{"compound": "gas-phase reaction SiH3(NEt2) + HF → SiH2F(NEt2) + H2", "method": "PBE0-D3(BJ)", "reaction enthalpy at 298 K [kJ/mol]": -135.6, "ΔS of reaction at T = 298 K and p = 1 bar [J/(mol K)]": -30}
{"compound": "A15 Mo3Al", "space_group": "Pm-3n", "method": "rev-vdW-DF2", "ΔHf(298 K), harmonic approximation [eV per atom]": -0.229}
{"compound": "an O vacancy with added Cl near the interface of amorphous Al2O3 on bixbyite In2O3(001)", "system": "7.3 Å into the bixbyite In2O3 from interface 1", "method": "r2SCAN", "remark": "one site in one model; not checked against measurements", "binding energy of Cl relative to a free Cl atom (positive if bound), charge state +1 before and after binding [eV]": 3.01, "E_bind referenced to a free Cl atom (Fermi energy at the VBM of bixbyite-phase In2O3, positive if favorable) [eV]": 1.12, "Cl binding energy Eb (free-atom reference, positive if bound, EF at bixbyite In2O3 midgap) [eV]": 1.96, "binding energy with respect to free atomic chlorine for a Fermi level at the conduction-band edge of bixbyite-type In2O3 (positive means favourable) [eV]": 2.79}
{"compound": "gaseous WF2Cl2", "system": "name: dichlorodifluorotungsten", "method": "ωB97M-V without VV10//ωB97X-D3(BJ)", "molecular dipole moment [D]": 0.43}
{"compound": "WF → W + F (gas phase)", "method": "ωB97M-V//ωB97X-D3(BJ)", "remark": "not checked against measurements; a ground state's spin is unsure", "bond dissociation energy (BDE) at 0 K [eV]": 5.46}
{"compound": "α-cristobalite SiO2(101) with 4.9 single silanols per nm²", "system": "surface O atom (bonded to Si, and to Si of the adsorbate; level with the adsorbate-free surface's top heavy atom) beside the adsorbed product of the step O-SiMe2(NMe2)* + O3 → O-SiMe(NMe2)(CH2-OOOH)* (earlier: SiMe2(NMe2)2 binds at O-H and loses NMe2 as HNMe2), coverage 0.61 per nm²", "method": "PBEsol ΔSCF on r²SCAN+rVV10 geometries", "remark": "its lab check passed, but had no case like this; the product may have lower forms", "binding energy Eb of the oxygen 1s level with respect to the vacuum level of the surface without adsorbates (calibrated to one measured line) [eV]": 537.79, "O 1s binding energy shift relative to the substrate peak [eV]": -0.15}
{"compound": "Al3Sc", "space_group": "Pm-3m", "system": "Ta on Sc's site at the antiphase boundary on (111), with a shift of 1/2[1-10]", "method": "r²SCAN (VASP)", "remark": "not checked against measurements; the reference site may not be converged", "E_seg at the site nearest the fault plane, negative for binding [eV]": -0.492, "change in the fault energy per 1% of sites (of the Sc sites, estimated for a dilute random solution) [mJ/m²]": -6.0}
{"compound": "Ag at the Σ3 [1-10] symmetric tilt grain boundary with (111) boundary plane in bcc Mo", "system": "substituting for Mo, 1.45 solute atoms per nm²", "method": "r2SCAN", "minimum Ag–Mo separation [Å]": 2.87, "QTAIM (Bader) atomic charge of the Ag solute [e]": -0.55, "increase in normal expansion over the pure, solute-free grain boundary [Å]": 0.04}